Nb2CrRu3 [R-3m]; DFT (PBEsol); heat of formation -0.10 eV per atom
CaIrPtSi$_{2}$(100) surface [#129], 8.2 Å thick; r2SCAN+SOC; work function Φ 4.22 eV
Sc2Se3 [R-3c]; OFR2; calculated band gap E$_{g}$ 1.31 eV [measured: Sc2Se3 (Fddd): band gap 2.13 eV]
ordered Ta$_{0.4375}$Nb$_{0.5625}$ [#221]; optB86b-vdW; electronic density of states near the Fermi level (within about 0.4 eV) 1.433 states/eV per atom
LiPtIn2 [Fm-3m], neutral Li vacancy, 32-atom cell; DFT-LDA; electronic density of states near the Fermi level (within about 0.4 eV) 0.259 states/eV per atom
Nb$_{4}$Mn$_{5}$Al(110) surface [#123], 6.4 Å thick; DFT (PBEsol); electronic density of states near the Fermi level (within about 0.2 eV) 0.979 states/eV per atom; near-E$_{F}$ spin polarization -48.68 %; largest atomic spin magnetic moment 2.218 Bohr magnetons
SrTe [#194]; OFR2; heat of formation -1.82 eV per atom
Mg$_{2}$Pt$_{3}$Pd$_{8}$(010) surface [#2], 17.7 Å thick; BEEF-vdW (remark: doubtful: it includes the strain energy of another functional's geometry); specific surface energy 1.54 J m⁻²
HfTe [P-6m2], (11-20) surface, 5.5 Å film; WC+SOC; work function Φ 3.82 eV
Ru$_{2}$Al$_{3}$ [#139], lithium at the ruthenium position ($\mathrm{Li_{Ru}}$), with 5.56% lithium; r2SCAN+rVV10; electronic density of states near the Fermi level (within about 0.4 eV) 0.271 states/eV per atom
MgZn2-type ScTc$_{2}$, neutral technetium vacancy ($\mathrm{V_{Tc}}$) (6-fold site), 36-atom host supercell, Sc-rich regime; DFT (PBEsol); E$_{f}$ 2.32 eV
IrRh$_{5}$S$_{8}$ [#119], neutral interstitial carbon ($\mathrm{C_{i}}$), 28-atom cell, μ$_{i}$ = μ$_{i}$(pure element); DFT (PBEsol) (remark: doubtful); E$_{f}$ 2.70 eV